Computed values

Sr2TeAt2 (P-3m1)
functional: r²SCAN+rVV10
energy of exfoliation: 11.1 meV/Å²
layer exfoliation energy (ΔE_exf): 44 meV atom⁻¹
exfoliation energy E_exf referenced to a more stable stacking sequence: 11.3 meV/Å²

huntite (CaMg3(CO3)4), O interstitial, under the most favorable growth conditions for the defect
functional: r²SCAN with HSE06 band edges
remark: further charges may be stable
formation energy with the Fermi level at midgap: 2.18 eV

C12H12CdI2N6 (P-1), (11-1) surface, ending in 2 H over 2 H and C2I
functional: r²SCAN+rVV10
perpendicular relaxation of the outermost hydrogen atoms away from the slab's central plane: -0.15 Å

pyrite-type PtBi2
functional: r²SCAN+rVV10
density of states at the Fermi energy including spin-orbit interaction: 0.20 per eV per atom

rhombohedral B4C, Si-on-C substitution, 3a site (0, 0, 0), most favorable growth conditions for the defect
functional: r²SCAN with HSE06 band edges
remark: further charges may be stable
formation energy at the VBM for charge state +1: -0.35 eV
formation energy at the VBM for charge state 0: 0.56 eV

La2Ag3Ga (Pmm2), (010) surface, ending in half a plane of LaAg2 over LaAgGa
functional: r2SCAN
isotropic surface stress f (tensile positive): 0.6 N/m

MoS1.872O0.128 (R3m), disordered solid solution
functional: HSE06
calculated band gap: 1.43 eV

Ca3Ge0.095Sn0.905O (Pm-3m), disordered solid solution
functional: r2SCAN
E_form: -1.80 eV atom⁻¹

NbNi4P16 (C2/c), (001) slab, a half layer of Nb termination above P
functional: r2SCAN
isotropic surface stress f (tensile positive): 1.1 N/m

SrCaNF (R3m), Nd-on-Ca substitution
functional: r²SCAN with HSE06 band edges
N_unpaired (excluding 4f, q = +1): 0.00
N_unpaired (excluding 4f, q = 0): 1

russellite Bi2WO6, Bi interstitial
functional: HSE06
(+5/+3) charge transition level above the VBM: 1.14 eV
(+5/+3) charge transition level below the CBM: 2.21 eV
(+3/+1) charge transition level above the VBM: 2.64 eV
(+3/+1) charge transition level below the CBM: 0.72 eV

SrZnTeO5 (C2/c), (001) slab, a half layer of SrZnO termination above 2 O, from the bulk band edges
functional: r2SCAN
ionization potential: 5.95 eV

CaIn2S4 (Cccm), H interstitial
functional: DD-RSH-CAM
(+1/-1) charge transition level above the VBM: 2.70 eV
(+1/-1) charge transition level below the CBM: 0.90 eV

Ti4AlC3 (P63/mmc), (0001) slab, Ti termination above C
functional: r2SCAN
work function φ: 4.72 eV

tetragonal LiBO2
functional: r²SCAN with HSE06 band edges
remark: only lower bounds
p-type limit of E_F − E_V: 1.29 eV
n-type pinning energy below the conduction band minimum: 3.71 eV

Ba3Y2Cu2PtO10 (C2/m), (100) slab, YO2 termination above O, from the bulk band edges
functional: r2SCAN
electron affinity (EA): 2.03 eV

ZnIn2Se3Te (I-4), disordered solid solution
functional: HSE06
calculated band gap: 1.64 eV

Ba1.5Sr0.5Nb5O9 (P4/mmm), disordered solid solution
functional: r2SCAN
E_form: -2.81 eV atom⁻¹

CsTbZnSe3 (Cmcm), Zn antisite on the Tb site
functional: r²SCAN+rVV10 with HSE06 band edges
remark: 4f levels left out
acceptor ionization energy (0/-1): 0.88 eV
(0/-1) charge transition level below the CBM: 2.10 eV

SiSe2 (I-42d), Si antisite on the Se site, under the most favorable growth conditions for the defect
functional: r²SCAN+rVV10 with HSE06 band edges
formation energy at the VBM for charge state +2: 1.11 eV
formation energy at the VBM for charge state +1: 1.53 eV
formation energy at the VBM for charge state 0: 2.38 eV
formation energy at the VBM for charge state -1: 4.15 eV
formation energy at the VBM for charge state -2: 7.10 eV

ZrP2S7 (Fddd), (111) surface, ending in 2 S over S, P and 2 S, from the bulk band edges
functional: r²SCAN+rVV10
ionization potential: 6.38 eV

CaZn2As2 (P-3m1), (0001) slab, Zn termination above As, from the bulk band edges
functional: r2SCAN
ionization potential: 4.49 eV

AgZnPS4 (Pna21), F-on-S substitution, 4a site (0.17, 0.95, 0.85), most favorable growth conditions for the defect
functional: r²SCAN with HSE06 band edges
formation energy at the VBM for charge state +1: -0.24 eV
formation energy at the VBM for charge state 0: 1.93 eV
formation energy at the VBM for charge state -1: 3.50 eV

ordered CuIn0.5Al0.5S2 (I-4), Co-on-Cu substitution, Wyckoff position 2a (0, 0, 0)
functional: HSE06
(+1/0) charge transition level above the VBM: 1.30 eV
donor ionization energy (+1/0): 0.77 eV

Ag2HgSiS4 (Pmn21), N-on-S substitution, 2a site (0, 0.39, 0.87), most favorable growth conditions for the defect
functional: r²SCAN with HSE06 band edges
formation energy at the VBM for charge state -1: 3.53 eV

cubic BaF2 (Fm-3m), Sc-on-Ba substitution, under the most favorable growth conditions for the defect
functional: r²SCAN with HSE06 band edges
remark: further charges may be stable
formation energy with the Fermi level at midgap: -1.45 eV

Fe0.25Mn0.75Al6 (Cmcm), random alloy
functional: r2SCAN
average sphere-integrated spin moment magnitude per Fe atom: 0.62 μB
average sphere-integrated spin moment magnitude per Mn atom: 1.36 μB

monoclinic Ga2O3, complex formed by a Be-on-Ga substitution and a Ga vacancy
functional: HSE06
remark: Be_Ga–v_Ga(-4) may not be converged; Be_Ga–v_Ga can rearrange into a lower defect; v_Ga can rearrange into a lower defect
pair binding energy (Be_Ga^-1 + V_Ga^-3 → (Be_Ga–V_Ga)^-4, energy released on pairing): -0.86 eV

wurtzstannite Cu2ZnSiSe4
functional: r2SCAN
E_form: -0.49 eV atom⁻¹

Ge-I, Ge interstitial, under the most favorable growth conditions for the defect
functional: r²SCAN with HSE06 band edges
formation energy with the Fermi level at midgap: 3.84 eV

LiB13C2 (Imma), N-on-C substitution, under the most favorable growth conditions for the defect
functional: r²SCAN with HSE06 band edges
formation energy at the VBM for charge state +1: -0.93 eV

wurtzite GaN (P63mc), B on Ga's site next to Fe on Ga's site
functional: HSE06
total magnetization for charge state q = +1: 4 μB
total magnetization for charge state q = 0: 5 μB
total magnetization for charge state q = -1: 4 μB